Compound; System; Functional; Remark; Isotropic ¹⁷O hyperfine constant a_iso [MHz]; Smallest-magnitude principal value of the ¹⁷O hyperfine tensor [MHz]; ¹⁷O hyperfine principal value (intermediate in magnitude) [MHz]; ¹⁷O hyperfine tensor eigenvalue of greatest magnitude [MHz]
low-density amorphous InGaZnO4 (4.75 g/cm³); "O atom (neighbours Ga at 1.84 Å (which has 4 O), In at 2.16 Å (3 O), In at 2.19 Å (6 O); 2.89 Å from the defect) at an O vacancy (charge +1; the missing O was bonded to 2 In and 1 Zn; nearest metals In at 2.1 Å, Zn at 2.5 Å, In at 2.5 Å, Ga at 3.1 Å and Ga at 3.6 Å)"; DFT (r2SCAN); "not checked against measurements; a learned potential made the glass; this form is never the stable one in HSE06"; -104; -93.0; -94.0; -124